Computed values

bare α-Al2O3(0001), S atom (bonded to H and C, and to Al of the surface) of intact adsorbed MeSH, coverage 0.73 per nm² / PBEsol ΔSCF on r²SCAN+rVV10 geometries (remark: not checked against measurements) / core-level S 2p3/2 binding-energy shift (relative to S bonded to H and C in gaseous MeSH): 0.62 eV
clean Si(100)-p(2×2) with buckled dimers, S atom (in CH3S; bonded to C, and to Si of the surface) of reacted MeSH (split into CH3S (on Si) and H (on Si)), surface coverage 0.85 nm⁻² / PBEsol ΔSCF on r²SCAN+rVV10 geometries (remark: not checked against measurements; other products may be lower) / core-level S 2p3/2 binding-energy shift (relative to S bonded to H and C in gaseous MeSH): -2.24 eV